First-principles data

When interstitial H in monoclinic HfO2 (P21/c) (net spin 1 μB at charge 0 and 0 μB at charge -1) is calculated with HISS (remark: one charge is never the lowest (negative U); one vibration describes it poorly; the host also self-traps holes; such values missed their lab check), the PL band width W(0 K) for hole capture by the -1 state is 0.59 eV.
We ran HISS on a substitutional titanium impurity at the silicon site (TiSi) in 4H-silicon carbide (P6₃mc) (at the k site of Si, total magnetic moment 0 μ_B for q = 0 and 1 μ_B for q = -1) (remark: such values missed their lab check) and found that its PL band width W(0 K) for hole capture by the -1 state is 0.45 eV.
We ran DFT-r2SCAN on Au on Si's site in diamond cubic Si (Fd-3m) (net spin 2 μB at charge +1 and 1 μB at charge 0) (remark: the spin is unsure; a lower electronic state was found; such values missed their lab check) and found that its emission linewidth at 0 K for electron capture by the +1 charge state is 0.06 eV.